HSE06 on r2SCAN geometries run on a-InGaZnO (In:Ga:Zn = 4:1:1), O vacancy with one H 3.5 Å away (charge 0; as H on metal; the missing O was bonded to 2 In, 1 Ga and 1 Zn; the metals nearest to the vacant site are Zn at 1.9 Å, In at 1.9 Å, Zn at 2.7 Å, In at 2.7 Å and In at 3.5 Å) (remark: not checked against measurements; a learned potential made the glass; it may ionize in a larger cell; this form is never the stable one in HSE06) finished: rms width of the whole ESR spectrum from In, Ga and H hyperfine coupling = 177.9 mT, standard deviation σ of the entire In, Ga and H hyperfine pattern in ESR after removing the nucleus with the largest contribution = 11.5 mT, spin PR (fraction of the ~170-atom supercell) = 0.049
r2SCAN meta-GGA run on a-InGaZnO4 cooled at a rate of 270 × 10¹² K/s, O vacancy holding one H (charge 0; with one electron trapped on metals) (remark: not checked against measurements; a learned potential made the glass; such forms are almost never the stable ones; some sites may ionize in a larger cell; some sites aren't minima in HSE06; some sites have a separate and much higher structure than the next lower charge's) finished: site-averaged root-mean-square width of the overall ESR hyperfine envelope from In, Ga and H nuclei (21 sites) = 430.8 mT, narrowest overall EPR linewidth (standard deviation) from In, Ga and H hyperfine interactions across 21 sites = 70.1 mT, total In, Ga and H hyperfine broadening of the ESR signal (1σ), highest of 21 sites = 729.2 mT, site-to-site variability (1σ) of the overall EPR envelope width, taken as a standard deviation, from In, Ga and H hyperfine structure (21 sites) = 218.8 mT
HSE06 on r2SCAN geometries run on a-InGaZnO (In:Ga:Zn = 2:3:1), O vacancy holding one H (charge 0; as H on metal; the missing O was bonded to 2 In and 2 Ga; nearest metals Ga at 2.0 Å, Ga at 2.0 Å, In at 2.5 Å, In at 2.5 Å and In at 3.5 Å) (remark: not checked against measurements; a learned potential made the glass; this form is never the stable one in HSE06) finished: rms width of the whole ESR spectrum from In, Ga and H hyperfine coupling = 129.8 mT, standard deviation σ of the entire In, Ga and H hyperfine pattern in ESR after removing the nucleus with the largest contribution = 24.3 mT, spin PR (fraction of the ~170-atom supercell) = 0.027
HSE06 on r2SCAN geometries run on a-InGaZnO (In:Ga:Zn = 3:2:1), O vacancy holding one H (charge 0; as H on metal; the missing O was bonded to 1 In, 1 Ga and 2 Zn; nearest metals Zn at 1.9 Å, Ga at 1.9 Å, Zn at 2.4 Å, In at 2.4 Å and Ga at 2.6 Å) (remark: not checked against measurements; a learned potential made the glass; this form is never the stable one in HSE06) finished: rms width of the whole ESR spectrum from In, Ga and H hyperfine coupling = 78.4 mT, standard deviation σ of the entire In, Ga and H hyperfine pattern in ESR after removing the nucleus with the largest contribution = 5.2 mT, spin PR (fraction of the ~170-atom supercell) = 0.034
LAK on r2SCAN geometries run on a-InGaZnO (In:Ga:Zn = 1:4:1), O vacancy holding one H (charge 0; with one electron trapped on metals) (remark: not checked against measurements; a learned potential made the glass; such forms are almost never the stable ones; most sites may ionize in a larger cell; some sites aren't minima in HSE06; some sites have a separate and much higher structure than the next lower charge's) finished: site-averaged root-mean-square width of the overall ESR hyperfine envelope from In, Ga and H nuclei (21 sites) = 216.6 mT, narrowest overall EPR linewidth (standard deviation) from In, Ga and H hyperfine interactions across 21 sites = 49.9 mT, total In, Ga and H hyperfine broadening of the ESR signal (1σ), highest of 21 sites = 787.5 mT, site-to-site variability (1σ) of the overall EPR envelope width, taken as a standard deviation, from In, Ga and H hyperfine structure (21 sites) = 223.8 mT
HSE06 on r2SCAN geometries run on amorphous Ga-Zn-O with Ga:Zn = 1:1, O vacancy holding one H (charge 0; as H on metal; the missing O was bonded to 1 Ga and 2 Zn; nearest metals Zn at 1.6 Å, Ga at 1.9 Å, Zn at 1.9 Å, Ga at 3.3 Å and Ga at 3.4 Å) (remark: not checked against measurements; a learned potential made the glass; this form is never the stable one in HSE06) finished: rms width of the whole ESR spectrum from In, Ga and H hyperfine coupling = 129.4 mT, standard deviation σ of the entire In, Ga and H hyperfine pattern in ESR after removing the nucleus with the largest contribution = 5.8 mT, spin PR (fraction of the ~160-atom supercell) = 0.028